Calculated properties

Sr2GeO4 (space group P2_1/c), Pd on the Ge site (Pd_Ge), 1 of 4 replaced / SevenNet-0 (machine-learned potential) / substitution energy: 5.70 eV